Ga2 In1 O6 Sc1 (P-3m1, #164), neutral Ga vacancy (VGa), 30-atom cell, from the pure elements; PBEsol; formation energy 9.60 eV
ordered TiSi0.75Ge0.25 (Fmmm, #69), neutral Ge vacancy (VGe), 32-atom cell, from the pure elements; MACE-MPA-0 (machine-learned potential); formation energy 1.52 eV
ordered ZnSe0.5S0.25Te0.25 (Pm, #6), neutral S interstitial (S_i), 32-atom cell, from the pure elements; PBEsol; formation energy 1.30 eV
S8 Ta1 W3 (Pmm2, #25), neutral W vacancy (VW) (site 2 of 3), 24-atom cell, from the pure elements; PBE (remark: doubtful: it includes the strain energy of another functional's geometry); formation energy 6.17 eV
ordered Ge0.25Si0.75 (P3m1, #156), neutral Ge vacancy (VGe), under -1.5% of biaxial strain in the (0001) plane, 36-atom cell, Si-rich; r²SCAN (remark: doubtful: it includes the strain energy of another functional's geometry); formation energy 3.87 eV
Ta1 W2 (Fmmm, #69), neutral Ta vacancy (VTa), under -1.2% of biaxial strain in the (001) plane ({110} on the underlying cubic axes), 36-atom cell, Ta-rich; r²SCAN (remark: doubtful: it includes the strain energy of another functional's geometry); formation energy 4.01 eV
Ga1 N3 Sc1 Y1 (P3m1, #156), neutral N interstitial (N_i), under -3% of biaxial strain in the (0001) plane, 24-atom cell, from the pure elements; r2SCAN+rVV10 (remark: doubtful: it includes the strain energy of another functional's geometry); formation energy 3.49 eV
Al1 As7 In6 (P1, #1), neutral As vacancy (VAs) (site 5 of 7), 28-atom cell, from the pure elements; PBE (remark: doubtful: it includes the strain energy of another functional's geometry); formation energy 1.99 eV
Bi1 H6 In1 (P4/mmm, #123), neutral Bi vacancy (VBi), 32-atom cell, from the pure elements; LDA (remark: doubtful: it includes the strain energy of another functional's geometry); formation energy 1.70 eV
ordered ZnGa1.5Al0.5O4 (R-3m, #166), neutral O vacancy (VO) (next to 1 Al, 2 Ga and 1 Zn), 28-atom cell, from the pure elements; SevenNet-0+D3(BJ) (machine-learned potential); formation energy 5.85 eV
PtTe2 (P-3m1), neutral Pt vacancy, 27-atom cell, Te-rich; PBEsol; formation energy 0.66 eV
In2GaAlO6 (P-6m2), neutral In vacancy, 30-atom cell, from the pure elements; MACE-MPA-0 (machine-learned potential); formation energy 7.70 eV
Ta3TiC4 (Pm-3m), neutral Ti vacancy, 32-atom cell, from the pure elements; MACE-MPA-0 (machine-learned potential); formation energy 5.14 eV
HfZr3Si4S4 (I4mm), neutral Si interstitial, 24-atom cell, from the pure elements; r²SCAN; formation energy 5.21 eV
laitakarite (Bi4Se3), neutral Bi-on-Se antisite (BiSe) (6-fold site), 28-atom cell, Se-rich; r2SCAN+D3(BJ) (remark: doubtful: it includes the strain energy of another functional's geometry); formation energy 2.27 eV
Ga3 N8 V3 (Pm, #6), neutral vanadium vacancy (Vac_V) (site 1 of 3), 28-atom cell, from the pure elements; revPBE (remark: doubtful: it includes the strain energy of another functional's geometry); formation energy 8.08 eV
Ge2 La1 Pd2 (I4/mmm, #139), neutral O interstitial (O_i), 25-atom cell, from the pure elements; PBE; formation energy -1.92 eV
Br4 Cs1 K1 Pd1 (Pmmm, #47), neutral Br vacancy (VBr), 28-atom cell, from the pure elements; PBE; formation energy 1.98 eV
As2 Ba1 O1 Ti2 (P4/mmm, #123), neutral Ti interstitial (Ti_i), 24-atom cell, from the pure elements; PBEsol; formation energy 1.59 eV
ordered MoS1.25Se0.25Te0.5 (P3m1, #156), neutral Se-on-S antisite (SeS) (site 5 of 5), 36-atom cell, from the pure elements; PBE+D3(BJ); formation energy 0.41 eV
ordered W0.5Mo0.5S2 (Pmma, #51), neutral S vacancy (VS) (next to 1 Mo and 2 W), 24-atom cell, from the pure elements; r2SCAN+D3(BJ); formation energy 3.50 eV
Nb1 S2 Sn1 (P63/mmc, #194), neutral Sn-on-Nb antisite (SnNb), 32-atom cell, from the pure elements; PBE; formation energy 5.07 eV
Ge1 N2 O1 Si1 (Cm, #8), neutral N vacancy (VN) (next to 1 Ge and 2 Si), 30-atom cell, from the pure elements; revTPSS (remark: doubtful: it includes the strain energy of another functional's geometry); formation energy 4.25 eV
ordered Ge0.1Si0.9 (I-4m2, #119), neutral Ge vacancy (VGe), 50-atom cell, Ge-rich; SCAN (remark: doubtful: it includes the strain energy of another functional's geometry); formation energy 3.98 eV